First-principles data

Compound	Case	Theory	Remark	Size of the vacuum-level shift from one face to the other [eV]
a free-standing (-101) film of 8 cation layers cut from monoclinic (P21/c) ZrO2	with 3 NH3 taken up on each face per 35 Å² cell	PBEsol on r2SCAN+rVV10 geometries	not checked against measurements; sensitive to the arrangement of H	0.01
m-Hf$_{0.5}$Zr$_{0.5}$O$_2$ (101) slab in vacuum (P21/c, 8 cation layers)	alternating Hf and Zr planes, 3 H$_2$O adsorbed per 41 Å² cell on each surface	PBEsol on r2SCAN+rVV10 geometries	not checked against measurements; sensitive to the arrangement of H	0.01
free-standing (001) nanosheet of β-Ga$_2$O$_3$ (C2/m) containing 5 layers of cations	clean slab, indexed to a 12.2 × 3.0 × 5.8 Å bulk cell	PBEsol on r2SCAN+rVV10 geometries	not checked against measurements	1.18
a free-standing (111) film of 5 cation layers cut from cubic (Fm-3m) HfO2	with 2 × (O replaced by NH) on each face per 44 Å² cell	PBEsol on r2SCAN+rVV10 geometries	not checked against measurements; the film left that phase as it relaxed, and what it became depends on the search; sensitive to the arrangement of H	0.00